First-principles data

Q: What does DFT (PBEsol) give for the Ag₂Mg₂AlV₃O₁₂(010) surface (Cc, monoclinic)?
A: The surface formation energy is 0.6 J m⁻².

Task: estimate the DFT (r2SCAN) result for the (101) surface of MgIrGe (Pnma) (remark: on (101), nearest to Ir and Mg).
Answer: activation barrier E_a for H₂O(ads) dissociation calculated with the r2SCAN functional 0.42 eV, transition-state energy E_TS for dissociative adsorption of H₂O (r²SCAN) -0.72 eV and final-state energy for H₂O dissociation onto adjacent sites (r2SCAN) -1.66 eV